| crystal | theory | length of the newly formed O–H bond in the second product [Å] | O–H Mayer bond order in the second product (new bond) | Hirshfeld charge at the O center of the second product [e] |
|---|---|---|---|---|
| abstraction reaction SiH<sub>3</sub>N(CH<sub>3</sub>)<sub>2</sub> + O → SiH<sub>3</sub>N(CH<sub>2</sub>)(CH<sub>3</sub>) + OH in the gas phase | ωB97X-D3(BJ) | 0.98 | 0.99 | -0.17 |